gaseous RuF2(NH2)⁻ (triplet, anion of: amidodifluororuthenium) was studied in ωB97M-V//ωB97X-D3(BJ), where its electronic energy of the S = 2 state relative to the S = 1 state equals 0.23 eV.

Within PBE0-D3(BJ)//ωB97X-D3(BJ), gaseous MoOBr⁻ (triplet, anion of: bromooxomolybdenum) (remark: a ground state's spin is unsure) is found to have an electronic energy of the S = 2 state relative to the S = 1 state of -0.15 eV.